compound; space group; method; atomic volume [Å3/atom]
BaZr4Te8; P-3m1; r2SCAN+rVV10; 36.6